Computed values

Task: estimate the r²SCAN+rVV10 result for Pt_3 cluster on the clean NiAl(110) surface (unreacted with the surface) (remark: this method missed its lab check).
Answer: heaped or upright form energy, taken relative to the flat-lying form 2.14 eV